First-principles data

Within HSE06, ordered Cd0.375Hg0.25Zn0.375S [No. 156] (at 4.5 GPa) (remark: without LO-TO splitting) is found to have a maximum zone-center phonon frequency (no LO-TO splitting) of 360 cm-1.
Within r²SCAN, ordered Mg0.25Hg0.75S0.5Te0.5 [No. 38] (remark: without LO-TO splitting) is found to have a maximum zone-center phonon frequency (no LO-TO splitting) of 307 cm-1.